First-principles data

compound	symmetry	case	theory	volume [Å³ per atom]
As5P3	P3m1, No. 156	+2% uniaxial deformation along [11-20]	HSE06+D3(BJ)	21.2